First-principles data

## ordered Hf0.5Zr0.5O2 [No. 7], defect pair of the H interstitial and a W-on-Hf substitution (H_i–W_Hf), polar orthorhombic phase, alternating Hf and Zr (001) layers, charge state +1, C1 symmetry
RPBE at r²SCAN's lattice results
hydrogen–oxygen bond distance in the defect center: 0.981 angstrom
H...O separation between the hydrogen of the defect and the closest acceptor it points towards: 1.996 angstrom